Simulation summary

When the (100) surface of magnesium rhodium phosphide Mg4Rh7P6 (Im-3m, no. 229) (P termination above Mg4Rh2) is calculated with DFT (r2SCAN), the E_vac − E_F is 4.01 eV.
We ran DFT (r2SCAN) on the (10-10) surface of TiGe2 (P6222) (ending in half a plane of Ge over Ge) and found that its E_vac − E_F is 4.54 eV.